Computed values

DFT-r2SCAN run on (010)-oriented CaP₄O₁₁ surface (P2₁/c), O termination above O, O, O, P and P finished: filled surface states above valence top = 1.15 eV, tensile surface stress averaged over directions = 0.1 N/m
DFT-r2SCAN run on (001)-oriented Sr₂SiO₄ surface (Fddd), 2 O termination above Sr₂Si finished: filled surface states above valence top = 0.35 eV, empty surface states below conduction bottom = 0.16 eV, tensile surface stress averaged over directions = 0.8 N/m
DFT-r2SCAN run on (010)-oriented SnLa₂O₂S₃ surface (Pnma), half a layer of SnS termination above S finished: filled surface states above valence top = 0.44 eV, tensile surface stress averaged over directions = 0.7 N/m
r2SCAN+U run on AgMgNiF₆ (silver magnesium nickel fluoride) (C2/c), (001) facet, half a layer of Ag termination above 3 F finished: filled surface states above valence top = 0.37 eV, tensile surface stress averaged over directions = -0.4 N/m
DFT-r2SCAN run on (110)-oriented cubic double perovskite GaSr₂SbO₆ surface, half a layer of O termination above Sr₂GaSbO₂ finished: filled surface states above valence top = 0.61 eV, tensile surface stress averaged over directions = 0.7 N/m
DFT-r2SCAN run on (110)-oriented ZnNa₂B₆O₁₁ surface (C2/c), O termination above Na, O, B, BO and NaBO₂ finished: filled surface states above valence top = 0.61 eV, empty surface states below conduction bottom = 0.14 eV, tensile surface stress averaged over directions = -0.4 N/m
r2SCAN+U run on AlCrF₆ (aluminum chromium fluoride) (R3̄), (101̄4) facet, 2 F termination above AlCrF₂ finished: filled surface states above valence top = 0.88 eV, empty surface states below conduction bottom = 0.25 eV, tensile surface stress averaged over directions = 0.2 N/m
DFT-r2SCAN run on YSnF7 (P21/c), (10-1) surface, ending in YF2 over 3 F finished: filled surface states above valence top = 1.25 eV, tensile surface stress averaged over directions = 0.2 N/m